At the r2SCAN+rVV10//rev-vdW-DF2 level, the reaction N2O* → N2* + O* on Ru(0001) precovered with 1.9 (EtCp) per nm² (1.59 nm² cell) (remark: the same calculation in rev-vdW-DF2 missed its lab check on clean surfaces' barriers; the barrier may be too high, as the path starts above the reactants' lowest state; the saddle has no imaginary mode on a rigid slab; the saddle is mainly another motion than the bond's breaking; the clean surface's value is doubtful; the clean surface's cell may differ in width) shows a change in transition-state energy from the clean surface, with both energies relative to the gas of 0.23 eV.